Simulation summary

Within rev-vdW-DF2//r2SCAN+rVV10, Ru(EtCp)2 adsorbed on β-Si3N4(0001) with 6.0 F and 6.0 NH per nm² (adsorbed as the whole molecule, 0.67 per square nanometre) (remark: not checked against measurements) is found to have an adsorbate binding energy E_b (more negative = stronger binding) of -0.62 eV.